Simulation summary

Q: What does phonons alone in r²SCAN, at 300 K give for InN₂Zr₃ (space group P6₃/mmc)?
A: The mean free path of electrons at 300 K in r2SCAN is 2.9 nm.

Q: What does PBEsol give for AcMgPb (space group I4/mmm)?
A: The energy of formation is -0.5 eV/atom.

Task: estimate the r²SCANh result for BaBi2O6 (space group P-31m).
Answer: net moment 0.0 μB/atom

Task: estimate the r2SCAN result for Si3As4 (space group P-43m).
Answer: shear modulus 46 GPa and Young's modulus 113 GPa

Task: estimate the r2SCAN result for Ba₅O₄ (space group I4/m).
Answer: volume 24 Å³/atom

Task: estimate the r²SCAN+rVV10 result for the (011) surface of Na4PbBi3 (space group Pmma) (remark: perhaps lowered by a distortion).
Answer: surface energy 0.4 J/m2

Task: estimate the r2SCAN result for cubic perovskite strontium chromite.
Answer: density 5.63 g/cm³, energy above competing phases 23 meV/atom, cohesive energy 5.44 eV/atom and states at Fermi level 0.45 per eV per atom

Q: What does r2SCAN give for Ag₂Ca₃Ga₉ (space group Immm)?
A: The shear modulus is 44 GPa and the Young's modulus is 108 GPa.

Q: What does rev-vdW-DF2 give for CdI2-type hafnium diselenide?
A: The energy of formation is -1.3 eV/atom.

Q: What does r2SCAN give for orthorhombic Ge₃Ru₂(110) surface (remark: may be polar)?
A: The surface energy is 1.6 J/m2.

Q: What does HSE06 give for Er2Si2O7 (space group P21/c) (remark: 4f levels left out)?
A: The calculated band gap is 6.8 eV.

Task: estimate the r²SCAN+U, with Er³⁺ and U = 5 eV result for CsErO2 (space group P63/mmc) (U: 5, valence: 3).
Answer: position of the highest filled 4f level by r2SCAN+U -3.2 eV and position of the lowest empty 4f level by r2SCAN+U 5.5 eV

Q: What does r²SCAN+rVV10 give for YNiIn2 (space group Cmcm)?
A: The shear modulus is 48 GPa and the Young's modulus is 124 GPa.

Task: estimate the r2SCAN result for EuMoO4 (space group I41/a).
Answer: shear modulus 39 GPa and Young's modulus 101 GPa

Q: What does r2SCAN give for LiBeP (space group P4/nmm)?
A: The shear modulus is 46 GPa and the Young's modulus is 112 GPa.

Q: What does r2SCAN give for Pd5Al3 (space group Pbam)?
A: The width of the hyperbolic range of photon energy is 0.00 eV, the chroma C* is 6, the lightness L* is 81, the redness a* is 1, the yellowness b* is 6 and the least plasma energy over polarisations is 3.51 eV.